At the r²SCAN level, a substitutional Ge impurity at the Ga site (site 2 of 2) in rhombohedral ordered In1.5Ga0.5O3 (space group #148) (1 in every 4 substituted) (remark: doubtful) shows a substitution energy of 1.46 eV.
According to r2SCAN+D3(BJ)+SOC, a substitutional Hf impurity at the Y site in hexagonal Al3Cu2Y (space group #191) (1 in every 6 substituted) (remark: doubtful: it includes the strain energy of another functional's geometry) has a substitution energy of 1.46 eV.